First-principles data

According to DFT (r2SCAN), SnZnBeGeAs₄ [#82] has a volumetric mass density of 5.24 g/cm3, a decomposition energy (negative if stable) of 12 meV/atom and an energy of cohesion of 3.21 eV per atom.

According to DFT (r2SCAN), the Mg-Hg-Cd compound Mg₂HgCd [#225] has a cell volume per atom of 20.5 A^3/atom.

According to Boltzmann equation in r2SCAN+rVV10, RbTlMn₃Te₄ (rubidium thallium manganese telluride) [#55] (temperature: 300) has a mean relative spectral width of the phonon modes at 300 K from Boltzmann transport theory at the r²SCAN level of 5.89 % and a r2SCAN BTE coherent share of κ_lat at 300 K of 37.02 %.

According to r2SCAN+rVV10, the (102) facet of CdIn₂SnP₄ (cadmium indium tin phosphide) [#121] has an IP of 5.37 eV.

At the DFT (r2SCAN) level, D022-Ga₃Ti shows a magnetic moment per atom of 0.00 Bohr magnetons per atom.

At the DFT (r2SCAN) level, TaTiCaNaO₆ [#2] shows a ΔH_f of -3.16 eV per atom.

According to hybrid DFT (HSE06), B-niobium pentoxide has a magnetic moment per atom of 0.00 Bohr magnetons per atom.

At the hybrid DFT (HSE06) level, MgHg₃Se₄ (magnesium mercury selenide) [#215] shows a theoretical minimum vertical gap between the valence and conduction bands of 0.76 eV.